First-principles data

MoWS4, ultrathin sheet, +4% biaxial strain in its plane | hybrid DFT (HSE06) | calculated direct band gap 1.884 eV
WNb in Pm-3m | DFT (r2SCAN) (remark: doubtful: it includes the strain energy of another functional's geometry) | energy relative to the Cmme phase 7.41 meV atom⁻¹
Ni2Pd2GeSi3 in Pm | DFT-PBE (remark: doubtful: it includes the strain energy of another functional's geometry) | formation enthalpy -0.45 eV/atom
Ge3Si in P-6m2 | GFN1-xTB (tight binding) (remark: without LO-TO splitting) | ω_max(Γ) 327 1/cm
Zn2Na4CS2 in P4/mmm | PET-OMat-S (machine-learned potential) (remark: doubtful: the cell is unstable against strain in DFT) | stiffness matrix element C11 54.89 GPa | stiffness matrix element C12 32.42 GPa | stiffness matrix element C13 8.35 GPa | stiffness matrix element C33 58.24 GPa | stiffness matrix element C44 10.60 GPa
Zn2GeSnO6 in R3 | MACE-MPA-0+D3(BJ) (machine-learned potential) (remark: without LO-TO splitting) | ω_max(Γ) 622 1/cm
Al3Cu4Ag3 in P3m1 | LAK (remark: doubtful: it includes the strain energy of another functional's geometry) | formation enthalpy 0.06 eV/atom
WTeMo2O12 in I4mm, +3% biaxial strain in the (001) plane | DFT-PBE | average electron effective mass 0.35 m₀